Simulation summary

Task: estimate the r2SCAN+rVV10 on rescaled rev-vdW-DF2 geometries result for the Al-terminated NiAl(100) slab with Br substituted at one Al site 2.9 Å below the surface (remark: the same calculation in rev-vdW-DF2 missed its lab check on pure metals; run without spin, though it may be magnetic).
Answer: energy change on moving the impurity to this site from an equivalent site 5.7 Å below the surface -0.35 eV

Task: estimate the rev-vdW-DF2 result for H in place of one Ti atom 2.2 Å below the TiN(100) surface (H sits at the side of the vacancy, whose formation is included) (remark: this method missed its lab check on pure metals; reference state: run without spin, though it may be magnetic).
Answer: energy change on moving the impurity to this site from an equivalent site 4.2 Å below the surface -0.53 eV

Q: What does DFT-r2SCAN give for Mn on Os's site at the I2 stacking fault on (0001) in osmium (Os) [P6₃/mmc, hexagonal] (remark: not checked against measurements)?
A: The segregation energy at the site closest to the fault plane (negative = bound) is -0.300 eV.

Task: estimate the PBEsol on rescaled r2SCAN geometries (VASP) result for S on Se's site at the I2 stacking fault on (0001) in CdSe [P63mc] (charge 0) (remark: not checked against measurements).
Answer: segregation energy at the site closest to the fault plane (negative = bound) 0.005 eV and minimum segregation energy among sites near the fault, negative if attractive 0.001 eV

Task: estimate the PBEsol on r2SCAN geometries result for Co on Ti's site at the top of the slip by 1/3[-12-10] on (10-10) in titanium (Ti) [P6₃/mmc, hexagonal] (remark: not checked against measurements; a lower structure may be missing; this method finds another magnetic state).
Answer: segregation energy at the site closest to the fault plane (negative = bound) -0.091 eV and minimum segregation energy among sites near the fault, negative if attractive -0.566 eV

Task: estimate the BEEF-vdW on rescaled rev-vdW-DF2 geometries result for a single N-for-Sc substitution in the terminating Sc plane of ScSi(010) (axes c < a < b, N relaxes off the site) (remark: the same calculation in rev-vdW-DF2 missed its lab check on pure metals; metastable, as the impurity lies lower away from the site; reference state: run without spin, though it may be magnetic; reference state: metastable, as the impurity lies lower away from the site).
Answer: energy change on moving the impurity to this site from an equivalent site 4.8 Å below the surface -1.44 eV

Task: estimate the r2SCAN+rVV10 on rescaled rev-vdW-DF2 geometries result for a single Rh-for-Ni substitution (site depth 0.7 Å) in Ni-terminated δ-Ni₂Si(100) (lattice parameters b < a < c) (remark: the same calculation in rev-vdW-DF2 missed its lab check on pure metals).
Answer: energy change on moving the impurity to this site from an equivalent site 3.8 Å below the surface 0.00 eV

Task: estimate the BEEF-vdW on rescaled rev-vdW-DF2 geometries result for substitutional In on the Ta site 0.6 Å below the N-terminated ε-TaN(101̄1) surface (indium relaxes away from the ideal site) (remark: the same calculation in rev-vdW-DF2 missed its lab check on pure metals; reference state: metastable, as a structure with a displaced host atom lies lower).
Answer: energy change on moving the impurity to this site from an equivalent site 3.7 Å below the surface -4.09 eV